Calculated properties

an O vacancy near the interface of monoclinic HfO2(001) on amorphous SiO2, 1.5 Å into the monoclinic HfO2 from interface 1 / HSE06 (remark: one site in one model; a lower state of another sort isn't counted; this method missed its lab check) / trap level Et(+2/+1) above EV of monoclinic HfO2: 3.39 eV